When trigonal MgS [P3m1] is calculated with DFT-r2SCAN, the density is 2.49 g/cm³, the energy above competing phases is 78 meV/atom and the cohesive energy is 3.93 eV/atom. Experiment gives MgS (Fm-3m) a density of 2.68 g/cm³ (pycnometry) and a cohesive energy of 185 kcal/mol (six-coordinate structure).

When orthorhombic BaNi2Si2 [Cmcm] is calculated with DFT-PBE, the density is 5.17 g/cm³, the energy above competing phases is -42 meV/atom, the cohesive energy is 4.67 eV/atom and the states at Fermi level is 0.34 per eV per atom.

When trigonal Cd2P2O7 [P-31m] is calculated with DFT-r2SCAN, the density is 4.23 g/cm³, the energy above competing phases is 90 meV/atom and the cohesive energy is 4.66 eV/atom. Measurements on Cd2P2O7 (P-1) find a density of 4.97 g/cm³.

When KTlSn2S6 [P1] is calculated with r2SCAN+rVV10, the density is 4.05 g/cm³, the energy above competing phases is 64 meV/atom and the cohesive energy is 3.46 eV/atom.

When rhombohedral LiNi2SbO6 [R3] is calculated with DFT-r2SCAN, the density is 5.74 g/cm³, the energy above competing phases is 41 meV/atom and the cohesive energy is 4.48 eV/atom.

We ran r2SCAN+rVV10 on monoclinic Sr(BrO3)2·H2O [C2/c] and found that its density is 3.91 g/cm³, its energy above competing phases is 68 meV/atom and its cohesive energy is 3.32 eV/atom. In the lab, it shows a density of 3.773 g/cm³.

We ran DFT-r2SCAN on Mn4PbBi3 [P63/mmc] and found that its density is 9.11 g/cm³, its energy above competing phases is 31 meV/atom, its cohesive energy is 2.83 eV/atom and its states at Fermi level is 0.32 per eV per atom.

When trigonal MgNi11H6 [P31m] is calculated with DFT-PBE, the density is 7.61 g/cm³, the energy above competing phases is 29 meV/atom, the cohesive energy is 3.78 eV/atom and the states at Fermi level is 0.70 per eV per atom.

We ran r2SCAN+D4 on orthorhombic TiIBr2 [Cmcm] and found that its density is 4.47 g/cm³.

When tetragonal KTlRuCl4 [I4mm] is calculated with r2SCAN+rVV10, the density is 4.60 g/cm³, the energy above competing phases is 149 meV/atom and the cohesive energy is 3.38 eV/atom.

We ran r2SCAN+U on monoclinic Ba2CoSi2O7 and found that its density is 4.64 g/cm³ and its energy above competing phases is -21 meV/atom.

When tetragonal UAu2Al2 [P4/nmm] is calculated with DFT-r2SCAN, the density is 11.43 g/cm³, the energy above competing phases is -56 meV/atom, the cohesive energy is 4.43 eV/atom and the states at Fermi level is 0.62 per eV per atom.

We ran DFT-r2SCAN on tetragonal TaNi [P4/mmm] and found that its density is 13.96 g/cm³, its energy above competing phases is 67 meV/atom, its cohesive energy is 6.53 eV/atom and its states at Fermi level is 0.60 per eV per atom.

We ran r2SCAN+U on monoclinic Ba2CoRuO6 [C2/m] and found that its density is 6.60 g/cm³.

We ran DFT-r2SCAN on tetragonal ScFe4Al8 [I4/mmm] and found that its density is 4.37 g/cm³, its energy above competing phases is -32 meV/atom, its cohesive energy is 4.33 eV/atom and its states at Fermi level is 0.45 per eV per atom.

When orthorhombic Ag2PdCl4 [Cmce] is calculated with r2SCAN+rVV10, the density is 4.82 g/cm³, the energy above competing phases is 14 meV/atom and the cohesive energy is 2.97 eV/atom.